DFT results

[r²SCAN+SOC] tetragonal Pd-Cu-Ga compound Pd3CuGa2 (P4/mmm, no. 123) (remark: doubtful): average DOS within approximately ±0.2 eV of the Fermi level = 0.386 states/eV per atom
[PBEsol] hexagonal Ti6AuAs2 (titanium gold arsenide) (P-62m, no. 189), (10-10) facet, slab thickness = 12.1 Å: average DOS within approximately ±0.2 eV of the Fermi level = 1.242 states/eV per atom
[r2SCAN] FeCoPt4Ni2 (I4/mmm), (100) surface, 5.7 Å film: average DOS within approximately ±0.2 eV of the Fermi level = 0.915 states/eV per atom, spin polarization near the Fermi level = -62.03 %, maximum local spin moment = 3.491 μ_B
[PBEsol+SOC] cubic Hf-Mn-Ir-Rh compound HfMnIrRh (F-43m, no. 216): average DOS within approximately ±0.2 eV of the Fermi level = 0.328 states/eV per atom, maximum local spin moment = 3.775 μ_B, max. abs. orbital moment on a single atom = 0.042 μ_B
[PBEsol] tetragonal Zr2N (zirconium nitride) (I4_1/amd, no. 141), (001) facet, slab thickness = 11.9 Å: average DOS within approximately ±0.2 eV of the Fermi level = 0.538 states/eV per atom
[HISS] Fe-Ni compound Fe7Ni2, (0001)-oriented film, approx. thickness: 7 Å, orientation: {111} (parent cubic basis), substitution: Co for outermost Fe: average DOS within approximately ±0.2 eV of the Fermi level = 0.248 states/eV per atom, spin polarization near the Fermi level = -8.09 %, maximum local spin moment = 3.414 μ_B
[r²SCAN+SOC] tetragonal Hf-Ti-Nb-Sn compound HfTiNbSn (P4mm, no. 99), (110) facet, slab thickness = 7.4 Å: average DOS within approximately ±0.2 eV of the Fermi level = 0.901 states/eV per atom
[PBEsol] Sr-Ag-In compound SrAg2In5, (010)-oriented film, ~12 Å thick, indexed on the ordered crystal's axes, outermost In replaced by Tl (remark: doubtful): average DOS within approximately ±0.2 eV of the Fermi level = 0.473 states/eV per atom
[HSE06] MgSc6Cu5 (Cmmm), (010) surface, 20.8 Å film: average DOS within approximately ±0.2 eV of the Fermi level = 0.554 states/eV per atom
[HSE06] CaCu2As2 (P-3m1), (11-20) surface, 4.0 Å film: average DOS within approximately ±0.2 eV of the Fermi level = 0.434 states/eV per atom
[r²SCAN+SOC] YScTe (P4/nmm), (100) surface, 10.5 Å film: average DOS within approximately ±0.2 eV of the Fermi level = 0.824 states/eV per atom
[PBEsol] cubic Mg-Pt-Ag-Ga compound MgPtAgGa (F-43m, no. 216), (110) facet, slab thickness = 8.9 Å: average DOS within approximately ±0.2 eV of the Fermi level = 0.349 states/eV per atom
[PBEsol] tetragonal Nb-W-Mo compound Nb4WMo5 (P4/mmm, no. 123), (110) facet, slab thickness = 4.5 Å (remark: doubtful): average DOS within approximately ±0.2 eV of the Fermi level = 1.486 states/eV per atom
[HSE06] monoclinic Au-Zn-Sn compound Au8Zn2Sn (C2/m, no. 12), (100) facet, slab thickness = 21.2 Å: average DOS within approximately ±0.2 eV of the Fermi level = 0.230 states/eV per atom
[PBEsol] MnP-type WP (Pnma), (010) surface, 4.8 Å film: average DOS within approximately ±0.2 eV of the Fermi level = 0.644 states/eV per atom
[MGGAC] monoclinic Hf5CN4 (C2/m, no. 12), (110) facet, slab thickness = 12.1 Å: average DOS within approximately ±0.2 eV of the Fermi level = 0.274 states/eV per atom